{"formula": "layered hexagonal phase of ZnO with a magnesium cation fraction of 50%, constrained to stay flat", "case": "Zn24Mg24O48 SQS supercell, one configuration, coherent with wurtzite (0001) at 0% biaxial strain", "xc": "DFT-LDA", "remark": "not checked against measurements", "energy difference from the wurtzite film, E − E_film(wurtzite) [meV per formula unit]": 177.2}
{"formula": "planar-constrained hexagonal h-AlN with 8.33% of the cations replaced by Zn and 8.33% by Si", "case": "Al40Zn4Si4N48 SQS supercell, one configuration, coherent with wurtzite (0001) at +1% biaxial strain", "xc": "GGA-PBEsol", "remark": "not checked against measurements", "energy difference from the wurtzite film, E − E_film(wurtzite) [meV per formula unit]": 345.0}
{"formula": "GaN in the layered hexagonal phase, with the layers constrained to be flat", "case": "in-plane lattice fixed to that of wurtzite (0001) at -1% biaxial strain", "xc": "RPA@r²SCAN on r²SCAN+rVV10 geometries", "remark": "not checked against measurements", "energy difference from the wurtzite film, E − E_film(wurtzite) [meV per formula unit]": 656.4}
{"formula": "layered hexagonal phase of AlN with a lutetium cation fraction of 33.3%, constrained to stay flat", "case": "Al32Lu16N48 SQS supercell, one configuration, coherent with wurtzite (0001) at -2% biaxial strain", "xc": "r²SCAN+rVV10", "remark": "not checked against measurements", "energy difference from the wurtzite film, E − E_film(wurtzite) [meV per formula unit]": 458.1}
{"formula": "layered hexagonal (held flat) ZnO", "case": "clamped to the wurtzite phase's (0001) plane at -3% biaxial strain", "xc": "r²SCAN", "remark": "not checked against measurements", "energy difference from the wurtzite film, E − E_film(wurtzite) [meV per formula unit]": 450.0}
{"formula": "layered hexagonal phase of Al0.75Sc0.25N with an yttrium cation fraction of 8.33%, constrained to stay flat", "case": "Al32Sc12Y4N48 SQS supercell, one configuration, coherent with wurtzite (0001) at +1% biaxial strain", "xc": "HSE06 on r²SCAN+rVV10 geometries", "remark": "not checked against measurements", "energy difference from the wurtzite film, E − E_film(wurtzite) [meV per formula unit]": 210.4}
{"formula": "planar-constrained hexagonal h-AlN with 25% of the cations replaced by Mg and 12.5% by Ta", "case": "Al30Mg12Ta6N48 SQS supercell, one configuration, coherent with wurtzite (0001) at 0% biaxial strain", "xc": "r²SCAN", "remark": "not checked against measurements", "energy difference from the wurtzite film, E − E_film(wurtzite) [meV per formula unit]": 235.0}
{"formula": "layered hexagonal phase of AlN with a lutetium cation fraction of 8.33%, constrained to stay flat", "case": "Al44Lu4N48 SQS supercell, one configuration, coherent with wurtzite (0001) at -2% biaxial strain", "xc": "GGA-PBEsol", "remark": "not checked against measurements", "energy difference from the wurtzite film, E − E_film(wurtzite) [meV per formula unit]": 525.4}